1. Sc2Co2Si (C2/m), neutral vacancy on the cobalt sublattice, 35-atom supercell, referenced to the pure elements: DFT-PBEsol formation energy 1.58 eV
2. KNaPb2Br6 (R3), neutral vacancy on the lead sublattice (site 2 of 2), 30-atom supercell, referenced to the pure elements: r²SCAN+rVV10 (remark: doubtful: it includes the strain energy of another functional's geometry) formation energy 4.15 eV
3. Cd2SSe (Pmm2), neutral S vacancy (site 2 of 2), 24-atom cell, from the pure elements: PET-OMat-S (machine-learned potential) formation energy 2.67 eV
4. BiSb5SeTe8 (P1), neutral Te vacancy (site 3 of 8), 30-atom cell, from the pure elements: rVV10 formation energy 1.54 eV
5. YAu2Al2 (I4/mmm), neutral vacancy on the aluminum sublattice, 25-atom supercell, referenced to the pure elements: SCAN+rVV10 (remark: doubtful: it includes the strain energy of another functional's geometry) formation energy 2.44 eV
6. Ga6NP3As2 (P1), neutral N-on-P antisite (site 2 of 3), 24-atom cell, from the pure elements: N12 (remark: doubtful: it includes the strain energy of another functional's geometry) formation energy 1.63 eV
7. AuSn5Sb4 (I4/mmm), neutral interstitial tin, 30-atom supercell, referenced to the pure elements: BEEF-vdW (remark: doubtful: it includes the strain energy of another functional's geometry) formation energy 1.08 eV
8. BaCuSn (P6_3/mmc), neutral interstitial tin, 24-atom supercell, referenced to the pure elements: r²SCAN+SOC (remark: doubtful: it includes the strain energy of another functional's geometry) formation energy -0.41 eV
9. HfRh2Ga (P4/mmm), neutral antisite hafnium on the rhodium sublattice, 32-atom supercell, referenced to the pure elements: PET-OMat-S (machine-learned potential) formation energy 2.46 eV
10. Pt4Ni3Al2 (C2/m), neutral antisite aluminum on the nickel sublattice (next to 3 Al, 3 Ni and 6 Pt), 36-atom supercell, referenced to the pure elements: PET-OMat-S (machine-learned potential) formation energy -1.49 eV
11. Y3In4 (R-3), neutral vacancy on the yttrium sublattice, 28-atom supercell, Y-rich conditions: DFT-r2SCAN formation energy 1.39 eV
12. RuCo2PtAl4 (R-3m), neutral antisite aluminum on the platinum sublattice, 32-atom supercell, referenced to the pure elements: mBEEF (remark: doubtful: it includes the strain energy of another functional's geometry) formation energy 2.97 eV